Simulation summary

Calculations on an O atom (of a hydroxyl; neighbours Ga at 1.83 Å (which has 4 O), In at 2.16 Å (6 O); H at 1.004 Å; 1.0 Å from the defect) at interstitial H (charge +1; as a hydroxyl; nearest metals Ga at 2.3 Å, Ga at 2.5 Å, Ga at 2.6 Å, In at 2.7 Å and In at 3.5 Å) in amorphous In-Ga-Zn oxide (In:Ga:Zn = 2:2:1) with r2SCAN with a full core hole (remark: such values missed their lab check; a learned potential made the glass; includes a lasting rearrangement of the glass) yield an O K-edge XANES onset shift (same atom, with defect minus without) of 1.25 eV and an O K-edge absorption centroid shift relative to the same atom without the defect of 1.27 eV. With PBEsol (partly with r2SCAN force constants) + T-matrix and Boltzmann transport, we obtain for a tin substitutional on indium in IGZO (ZnInGaO₄) [R3m, No. 160] (ordered structure, charge state +1, phonon-carrier scattering neglected, defect concentration 1×10²⁰ cm⁻³, directionally averaged) (remark: the same calculation in r2SCAN missed its lab check on dopants that give free carriers; the defect's scattering is probably a little low; the real, disordered material conducts heat much less well) a lattice thermal conductivity at 300 K with defect scattering from force-constant changes only of 22.6 W/(m K). With r2SCAN with HSE06 band edges, we obtain for a ruthenium substitutional on tantalum in anosovite-type tritantalum pentanitride (8f position, CN = 6 (N), average neighbour distance 2.09 Å) (remark: less sure for a partly filled d or f shell) a (+/3+) defect level above the top of the valence band of 0.67 eV, a (+/3+) defect level below the bottom of the conduction band of 1.61 eV, a (0/+) defect level above the top of the valence band of 0.80 eV and a (0/+) defect level below the bottom of the conduction band of 1.47 eV. With HSE06 ΔSCF on r2SCAN+rVV10 geometries, we obtain for a Hf atom (in C7H12HfNS; bonded to N, 5 C and S, and to O of the surface) of the adsorbed product of the step O-Hf(C5H5)(NMe2)2* + H2S → O-Hf(C5H5)(NMe2)(SH)* + HNMe2 (earlier: HfCp(NMe2)3 binds at O-H and loses NMe2 as HNMe2) on α-cristobalite SiO₂(101) surface with 4.9 single silanol groups per nm² (adsorbed at a surface density of 0.61 × 10¹⁴ per cm²) (remark: not checked against measurements; the product may have lower forms; less sure for a transition metal in a compound) a core-level shift (CLS) of Hf 4f7/2 referenced to Hf with 3 N and 5 C bonded neighbors in the isolated HfCp(NMe2)3 molecule of 1.23 eV. Calculations on the reaction HfCl4 → HfCl3* + Cl* at a full inhibitor layer of isopropanol (bound by iPrOH → C3H7O* + ½ H2; 4.0 per nm²) on pristine W(110) (1.48 nm² periodic slab, gas held at 10 Pa) with transition-state theory on rev-vdW-DF2//r2SCAN+rVV10 (remark: not checked against measurements; from a constrained structure, not a true saddle; the inhibitors move aside, over an unknown barrier; the top may be a constrained point on the way into the layer; with estimated vibrations) yield an activation energy of the reaction from the adsorbed state, from the local Arrhenius slope at 250 °C of 1.08 eV, a log10 of the surface reaction rate constant relative to the adsorbed state, k in s⁻¹, T = 250 °C of 1.7, a decadic logarithm of the reverse reaction rate constant, k in s⁻¹, at 250 °C of -1.1 and a log10 of the forward rate per site in s⁻¹ at 250 °C, ignoring the reverse reaction of -8.6. Calculations on the etch step (*Si)SiF3 → *SiF + SiF2(g) (SiF2 leaving; once the site has reacted with 2 F2; Ge in place of one of the site's Si neighbours) on Si(100) 2×1 with both atoms of every dimer bearing one F (cell area 1.18 nm²) with RPBE//r2SCAN+rVV10 (remark: not checked against measurements) yield a surface reaction energy before product desorption of 1.74 eV. Calculations on a Ga atom (neighbours O at 1.89, 1.91, 1.93, 1.98 and 2.08 Å; nearest metal Zn at 2.85 Å; 3.33 Å from the defect) at interstitial H (charge +1; as a hydroxyl; nearest metals Ga at 2.4 Å, Zn at 2.5 Å, In at 2.5 Å, Zn at 2.7 Å and In at 2.7 Å) in amorphous 4:2:3 indium-gallium-zinc oxide with r²SCAN (remark: not checked against measurements; a learned potential made the glass; without the cell's charged background, about 0.2 eV higher per unit of positive charge; with the core hole its sign may differ) yield an initial-state contribution to the Ga 1s binding energy shift from the average over Ga atoms in the defect-free film of 0.49 eV and an initial-state contribution to the Ga 1s binding energy shift, referenced to the same atom with no defect present of 0.40 eV. With r²SCAN, we obtain for a V_O centre in the near-interface region of the Al₂O₃/4H-SiC(0001) system (2.9 Å into the amorphous Al2O3 from interface 1, the Si face, (0001), of 4H-SiC against Al2O3, at a site bonded to 3 Al, Fermi level at the VBM of 4H-SiC, against O2 molecules) (remark: one site in one model; not checked against measurements) a defect formation energy in charge state +1 of 5.89 eV and a defect formation energy in charge state 0 of 6.44 eV. With HSE06 (relaxed in HSE06), we obtain for an O vacancy holding one H in amorphous In-Zn oxide (In:Zn = 2:1) (Fermi level at the conduction band minimum, against ½O2 and ½H2) (remark: a learned potential made the glass; not checked against measurements) a SD of E_form over sites (charge state +1) of 0.26 eV. With HSE06 on r2SCAN geometries, we obtain for an In atom (bonded to 5 O; 3.85 Å from the defect) at an O vacancy (charge 0; the missing O was bonded to 3 In and 1 Zn; nearest metals Zn at 1.7 Å, In at 2.1 Å, In at 2.1 Å, In at 2.6 Å and In at 3.5 Å) in amorphous In-Ga-Zn oxide (In:Ga:Zn = 2:1:1) (remark: such values missed their lab check, which had only other elements; a learned potential made the glass; the sign means little, as η is near 1) a ¹¹⁵In nuclear quadrupole coupling constant (C_Q) of 180 MHz. With scalar-relativistic Hartree-Fock, we obtain for the Ga + Ge system (two neutral atoms in free space) (lowest state found, referenced to the free atoms) (remark: not checked against measurements) a potential energy of interaction with the atoms 0.6 Å apart of 869.2 eV, a potential energy of interaction with the atoms 0.7 Å apart of 508.6 eV, a potential energy of interaction with the atoms 0.8 Å apart of 300.5 eV, a potential energy of interaction with the atoms 0.9 Å apart of 173.3 eV, a potential energy of interaction with the atoms 1 Å apart of 104.3 eV and a potential energy of interaction with the atoms 1.1 Å apart of 65.28 eV. Calculations on CH₃Br/TiSi(210) (Si termination, lattice parameters b < c < a) with rev-vdW-DF2 (remark: this method missed its lab check on binding energies) yield a harmonic free energy of adsorption at 10 Pa and 200 °C of 0.32 eV, a harmonic free energy of adsorption at 10 Pa and 300 °C of 0.54 eV and a harmonic free energy of adsorption at 10 Pa and 400 °C of 0.75 eV.